Simulation summary

Q: What does PBEsol give for ordered Cd<sub>0.5</sub>Zn<sub>0.5</sub>Se (P-4m2)?
A: The formation energy is -0.6 eV atom⁻¹.